DFT results

CoMoB (#62) | r2SCAN | mean Mo on-site force constant 285 N/m | mean Co on-site force constant 258 N/m | mean B on-site force constant 182 N/m